[MS-PBEl] ZrNi6Al (P4/mmm), neutral Zr vacancy, 32-atom cell, from the pure elements (remark: doubtful: it includes the strain energy of another functional's geometry): ΔE_f = 4.25 eV
[r2SCAN meta-GGA] (11-20) KPZn surface (P63/mmc), 8.1 Å film: EA = 2.11 eV
[r2SCAN+D3(BJ)-ATM] AgCuHgSiS4 (I-4): cell volume per atom = 20.4 Å³ per atom
[revTPSS] KMnSbCl6 (P312), neutral Cu interstitial, 27-atom cell, from the pure elements (remark: doubtful: it includes the strain energy of another functional's geometry): ΔE_f = 1.74 eV
[DFT-LDA] AgCu6 (R-3): D(E) averaged from about 0.4 eV below to about 0.4 eV above E_F = 0.293 states/eV per atom
[HSE06 hybrid DFT] triclinic Bi2Rh, O_i^× center, 24-atom cell: D(E) averaged from about 0.4 eV below to about 0.4 eV above E_F = 0.301 states/eV per atom
[BEEF-vdW] HfMoN6Ti4 (C2/m), Hf_Ti^× center (site 2 of 2), 36-atom cell, from the pure elements (remark: doubtful: it includes the strain energy of another functional's geometry): ΔE_f = 0.09 eV
[HSE06 hybrid DFT] KNa2P (Pmmn), (010) surface, 6.4 Å film: theoretical band-gap energy = 0.92 eV
[r2SCAN meta-GGA] (101) Ge3Hf4Mo surface (I4/mcm), 9.3 Å film: mean nearest-neighbour (NN) spacing = 2.678 Å, slab thickness between the outermost nuclei = 8.075 Å, shortest interatomic distance d_min = 2.495 Å
[vdW-DF] Pd3S8V2 (P-3m1), nanosheet, 1 layer: ionization potential = 6.91 eV
[PET-OMAD-S+D3(BJ) (machine-learned potential)] (010) AsRhTe surface (Pca21), 12.3 Å film: surface energy per unit area = 1.40 J/m2
[r2SCAN+D3(BJ)] Br3Nd (Cmcm), nanosheet, 2 layers: total magnetic moment per atom = 0.75 Bohr magnetons per atom
[r2SCAN+D3(BJ)] Al3Ga5Se5Te3 (P3m1): theoretical widest band gap in the vicinity of the Fermi level = 0.856 eV, theoretical highest occupied to lowest unoccupied eigenvalue gap = 0.856 eV
[MACE-MPA-0+D3(BJ) (machine-learned potential)] BrGaS (Pmn21): cell volume per atom = 26.5 Å³ per atom
[HISS] (11-20) S2Sc3 surface (R-3m), 7.1 Å film (remark: doubtful: it includes the strain energy of another functional's geometry): surface energy per unit area = 1.23 J/m2
[DFT-LDA] (010) CdSe4TeZn4 surface (Imm2), 4.1 Å film: ionization potential = 5.19 eV
[r2SCAN+D4] AsSeCl (P63mc), sheet, 1 layer: ΔE_f = -0.37 eV per atom
[HSE06 hybrid DFT] SrMn2Ge2 (Fmmm): D(E) averaged from about 0.4 eV below to about 0.4 eV above E_F = 0.300 states/eV per atom, spin polarisation near the Fermi level = -23.91 %, highest spin magnetic moment among all atomic sites = 4.347 Bohr magnetons
[vdW-DF-cx] (11-20) BaBiLi surface (P63/mmc), 5.0 Å film: EA = 1.70 eV
[r2SCAN+rVV10] (111) CrRh3 surface (Pm-3m), 8.6 Å film: total magnetic moment per atom = 0.61 Bohr magnetons per atom
[GGA-PBEsol] CoCrP2 (Pmc21), O_i^× center, 32-atom cell, from the pure elements (remark: doubtful): ΔE_f = 1.65 eV
[WC] (100) GaIn3N6Sc2 surface (C2/m), 9.6 Å film (remark: doubtful): workfunction = 3.88 eV
[GGA-PBEsol] AuPd3Sn6 (R-3m): D(E) averaged from about 0.2 eV below to about 0.2 eV above E_F = 0.340 states/eV per atom
[rev-vdW-DF2] (110) Mg4Sn3Zn surface (P4/mmm), 4.5 Å film (remark: doubtful): D(E) averaged from about 0.2 eV below to about 0.2 eV above E_F = 0.435 states/eV per atom